rev-vdW-DF2 predicts that the reaction Rh(acac)3* → Rh(CH3C(O)CHC(CH2)O)(acac)2* + H* on Rh(211) precovered with 4.5 Si per nm² (1.78 nm² cell, acac: acetylacetonate) has a d(C–H) at the transition state for the bond being cleaved of 1.52 Å, a rigid-slab imaginary frequency at the first-order saddle point, given as a positive number of 937 1/cm, a Bader charge on the adsorbate in the transition state (net) of -1.46 e and a ZPE(TS) − ZPE(reactant state) of -0.16 eV.

rev-vdW-DF2 predicts that the elementary step (CH3)2NNH2* + * → CH3N(CH2)NH2* + H* on Co(0001) has a d(C–H) at the transition state for the bond being cleaved of 1.50 Å, a rigid-slab imaginary frequency at the first-order saddle point, given as a positive number of 988 1/cm, a Bader charge on the adsorbate in the transition state (net) of -0.12 e and a ZPE(TS) − ZPE(reactant state) of -0.17 eV.

rev-vdW-DF2 predicts that the reaction Ru(dmpd)2* → Ru(CH3C(CH2)CC(CH2)CH3)(dmpd)* + H* on Ru(10-11) (dmpd: 2,4-dimethylpentadienyl) (remark: the barrier may be far too high, as the path may not begin at the reactant's lowest pose) has a d(C–H) at the transition state for the bond being cleaved of 1.44 Å, a rigid-slab imaginary frequency at the first-order saddle point, given as a positive number of 193 1/cm, a Bader charge on the adsorbate in the transition state (net) of -0.39 e and a ZPE(TS) − ZPE(reactant state) of -0.20 eV.

rev-vdW-DF2 gives H transfer from adsorbed CH2CHCH to the Ni/Si-terminated NiSi(010) surface (unit cell with b < a < c) to give CHCHCH* and H* a d(C–H) at the transition state for the bond being cleaved of 1.59 Å, a rigid-slab imaginary frequency at the first-order saddle point, given as a positive number of 1034 1/cm, a Bader charge on the adsorbate in the transition state (net) of -1.72 e and a ZPE(TS) − ZPE(reactant state) of -0.16 eV.

rev-vdW-DF2 gives the reaction Ir(EtCp)(chd)* → Ir(cyclo[C(CHCH3)CHCHCHCH])(chd)* + H* on Ir(211) precovered with 7.7 NH per nm² (1.82 nm² cell, chd: 1,3-cyclohexadiene) a d(C–H) at the transition state for the bond being cleaved of 1.45 Å, a rigid-slab imaginary frequency at the first-order saddle point, given as a positive number of 779 1/cm, a Bader charge on the adsorbate in the transition state (net) of -0.34 e and a ZPE(TS) − ZPE(reactant state) of -0.17 eV.

rev-vdW-DF2 gives the reaction Co(iPr-dad)2* → Co(CH3CH(CH3)NCHCNCH(CH3)CH3)(iPr-dad)* + H* on Co/Si-terminated CoSi(100) precovered with 0.6 iPr-dad per nm² (1.56 nm² cell, iPr-dad: 1,4-diisopropyl-1,4-diazabutadiene) a d(C–H) at the transition state for the bond being cleaved of 1.59 Å, a rigid-slab imaginary frequency at the first-order saddle point, given as a positive number of 648 1/cm, a Bader charge on the adsorbate in the transition state (net) of -0.47 e and a ZPE(TS) − ZPE(reactant state) of -0.14 eV.

rev-vdW-DF2 predicts that the reaction MoCp2* → Mo(cyclo[CCHCHCHCH])(Cp)* + H* on Si-terminated hexagonal MoSi2(10-11) (remark: a lower path, on which other bonds change too, may exist; a much lower path may exist) has a d(C–H) at the transition state for the bond being cleaved of 1.39 Å, a rigid-slab imaginary frequency at the first-order saddle point, given as a positive number of 550 1/cm, a Bader charge on the adsorbate in the transition state (net) of -0.31 e and a ZPE(TS) − ZPE(reactant state) of -0.18 eV.

rev-vdW-DF2 predicts that the reaction Sc(Me-amd)Cp2* → Sc(CH3NC(CH3)NCH2)Cp2* + H* on Al/Sc-terminated Al3Sc(111) precovered with 3.4 C2H5 per nm² (2.03 nm² cell, Me-amd: N,N'-dimethylacetamidinate) has a d(C–H) at the transition state for the bond being cleaved of 1.95 Å, a rigid-slab imaginary frequency at the first-order saddle point, given as a positive number of 265 1/cm, a Bader charge on the adsorbate in the transition state (net) of -0.63 e and a ZPE(TS) − ZPE(reactant state) of -0.20 eV.

rev-vdW-DF2 gives the dissociation of adsorbed CH3CC into adsorbed CH2CC and H on the Hf/N-terminated HfN(100) surface a d(C–H) at the transition state for the bond being cleaved of 1.54 Å, a rigid-slab imaginary frequency at the first-order saddle point, given as a positive number of 891 1/cm, a Bader charge on the adsorbate in the transition state (net) of -1.23 e and a ZPE(TS) − ZPE(reactant state) of -0.14 eV.

rev-vdW-DF2 predicts that the reaction CHCC* → CCC* + H* on Al-terminated D023-ZrAl3(110) has a d(C–H) at the transition state for the bond being cleaved of 1.70 Å, a rigid-slab imaginary frequency at the first-order saddle point, given as a positive number of 1061 1/cm, a Bader charge on the adsorbate in the transition state (net) of -3.05 e and a ZPE(TS) − ZPE(reactant state) of -0.14 eV.

rev-vdW-DF2 gives the dissociation of adsorbed CH3N into adsorbed CH2N and H on the Si/Ti-terminated Ti5Si3(0001) surface (remark: the program warned about an electronic state) a d(C–H) at the transition state for the bond being cleaved of 1.69 Å, a rigid-slab imaginary frequency at the first-order saddle point, given as a positive number of 822 1/cm and a ZPE(TS) − ZPE(reactant state) of -0.14 eV.

rev-vdW-DF2 predicts that the dissociation of adsorbed CHN(CH)CHCHN into adsorbed CHN(C)CHCHN and H on the Co/Si-terminated CoSi2(110) surface has a d(C–H) at the transition state for the bond being cleaved of 1.80 Å, a rigid-slab imaginary frequency at the first-order saddle point, given as a positive number of 665 1/cm, a Bader charge on the adsorbate in the transition state (net) of -2.99 e and a ZPE(TS) − ZPE(reactant state) of -0.13 eV.